Q: What does r2SCAN+D3(BJ)-ATM give for In4N3As (11-20) (P3m1, No. 156) (film thickness 5.5 Å) (remark: doubtful: it includes the strain energy of another functional's geometry)?
A: The surface energy is 1.00 J/m².

Task: estimate the PBEsol result for the (10-10) face of TiPd2In intermetallic (P6_3/mmc, No. 194) (film thickness 11.4 Å).
Answer: surface energy 1.86 J/m²

Q: What does PBEsol give for the (100) face of copper iridium sulfide (CuIrS2) (C2/m, No. 12) (film thickness 11.7 Å)?
A: The surface energy is 0.98 J/m².

Task: estimate the LDA result for the (100) surface of MgTiNi (P4/nmm) (7.5 Å film) (remark: doubtful: it includes the strain energy of another functional's geometry).
Answer: surface energy 1.92 J/m²